reaction Ru(chd)(CO)* → Ru(chd)* + CO* on Ru(10-11), chd: 1,3-cyclohexadiene; harmonic transition-state theory on optB88-vdW//rev-vdW-DF2 (remark: the same calculation in rev-vdW-DF2 missed its lab check on barriers; an adsorbate's ring lies on the surface, and has nearly left its metal; the barrier may be far too high, as the path may not begin at the reactant's lowest pose); log10 of the forward rate coefficient in s⁻¹ at 200 °C 8.0; log10 of the forward rate coefficient in s⁻¹ at 300 °C 9.0; log10 of the forward rate coefficient in s⁻¹ at 400 °C 9.6; log10 of the reverse rate coefficient in s⁻¹ per surface site at 300 °C, for unit coverages of the reacting species 9.0